Q: What does r2SCAN+rVV10 give for a neutral V_Hf center (site 3 of 3) in trigonal Hf3SSe5 [P3m1] (cell size N_atoms = 63) (remark: doubtful: the moment doesn't fit the electron count, so bands are partly filled on this k-mesh)?
A: The net spin magnetization integrated over the cell is 2.366 Bohr magnetons and the maximum local spin moment is 0.219 Bohr magnetons.

Q: What does GGA-PBEsol give for a (100)-oriented surface of monoclinic ordered Sc0.6In0.4N [C2/m] (t_film = 18.6 Å)?
A: The electron affinity is 3.56 eV.